a single Mo adatom on monolayer MoTe2 by r2SCAN+rVV10 (remark: the adatom is metastable, as it's lower once it enters or rearranges the surface; functionals disagree on its spin) → distance to the nearest Te atom (at its lowest site) 2.86 Å, height above the clean surface's outermost atom (at its lowest site) 1.96 Å, Bader charge (at its lowest site) 0.36 e, magnitude of its Hirshfeld spin moment (at its lowest site) 4.61 μB